[HSE06 (partly with r2SCAN force constants) + T-matrix] beta-SiC, carbon-site iodine, in the q = +3 charge state (remark: not checked against measurements; the defect's scattering is probably a little low; a charged defect's resonance can depend on the cell's size; from a small supercell, whose images affect the defect strongly): ν_res, lowest resonant scattering frequency of phonons, sharp or broad, from phase shifts = 4.0 THz
[HSE06 (partly with r2SCAN force constants) + T-matrix] monoclinic ZrO2, zirconium-site indium, in the q = -1 charge state (remark: not checked against measurements; the defect's scattering is probably a little low; a charged defect's resonance can depend on the cell's size; the host's anharmonic force constants fit less well than usual): ν_res, lowest resonant scattering frequency of phonons, sharp or broad, from phase shifts = 8.4 THz
[r2SCAN + T-matrix] Ge, substitutional iridium impurity, in the q = -1 charge state (remark: not checked against measurements; rough, as its electronic state depends on the k-points): ν_res, lowest resonant scattering frequency of phonons, sharp or broad, from phase shifts = 0.94 THz
[r2SCAN + T-matrix] β-Ga2O3 (space group C2/m), P on O's site, threefold (two tetrahedral Ga neighbors) O site, charge +1, P relaxed off the site (remark: not checked against measurements; the defect's scattering is probably a little low; a charged defect's resonance can depend on the cell's size): ν_res, lowest resonant scattering frequency of phonons, sharp or broad, from phase shifts = 2.6 THz